With r2SCAN+rVV10, we obtain for AuSiTe (space group C2/m) a density of 8.10 g/cm^3.
Calculations on BaSrSnBr6 (space group #102) with r2SCAN+rVV10 yield an average QTAIM atomic volume of Ba of 28.6 Å3, an average QTAIM atomic volume of Sr of 19.8 Å3, an average QTAIM atomic volume of Sn of 23.8 Å3 and an average QTAIM atomic volume of Br of 45.0 Å3.
With r2SCAN meta-GGA, we obtain for VFe3Co (space group P21/m) a shortest Fe–Co distance of 2.44 Å, a shortest V–Fe distance of 2.48 Å and a Fe–Fe nearest-neighbor distance of 2.49 Å.
With r2SCAN+rVV10, we obtain for C6H2Cl4InN2S4 (space group #63) a calculated Eg (direct) of 0.54 eV.
Calculations on copper(II) tantalate (space group #71) with r2SCAN meta-GGA yield an elastic constant C44 of 65.2 GPa, an elastic constant C55 of 90.7 GPa and an elastic constant C66 of 91.2 GPa.
Calculations on Ca3CoN3 (space group #63) with r2SCAN meta-GGA yield a largest on-site spin moment (sphere-integrated) of 1.38 μ_B.
With r2SCAN meta-GGA, we obtain for Hf2ZrSb (space group #63) a R(450 nm) of 49 %, a R(550 nm) of 53 %, a R(633 nm) of 58 % and a R(650 nm) of 58 %.
Calculations on CaPtO3 (space group #62) with r2SCAN + spin-orbit coupling yield a r²SCAN bandgap including SOC of 0.96 eV.
Calculations on Rb5PSe4F2 (space group #38) with r2SCAN+rVV10 shifted to the HSE06 gap yield a calculated offset of the absorption onset above the band gap of 0.40 eV, a direct absorption edge (α = 10 μm⁻¹) of 4.00 eV, an α_dir(589 nm) of 0.00 per μm and a photovoltaic efficiency limit of a 0.5 μm film from direct optical transitions of 3.4 %.
Measurements on Al2O3 (phase not stated) find a refractive index of 1.7655 (single crystal, at 644 nm, in the basal plane, 293 K). Calculations on Al2O3 (space group P21/c) with r2SCAN shifted to the HSE06 gap yield a refractive index along the b axis at 589 nm of 1.64, a principal refractive index at 589 nm (15° from a) of 1.65 and a n (λ = 589 nm, E at 44° to c) of 1.67.
With r2SCAN meta-GGA, we obtain for Ca5Au2Ge2 (space group #64) a Drude plasma frequency of 1.82 eV, a square root of the mean-square Fermi velocity of 2.60 ×10⁵ m/s, a figure of merit ρ0λ of 41.5 ×10⁻¹⁶ Ω m², an ωp,min of 1.79 eV, a maximum Drude plasma frequency of 1.85 eV and a resistivity × MFP along the best axis of 39.9 ×10⁻¹⁶ Ω m².
With r2SCAN + spin-orbit coupling, we obtain for FrClF3 (space group I4/mmm) a hole-band spin splitting of 0.00 meV, a spin-splitting coefficient αVB of 0.00 eV Å, a spin splitting of the conduction band of 0.00 meV and a conduction-band spin-splitting coefficient α of 0.00 eV Å.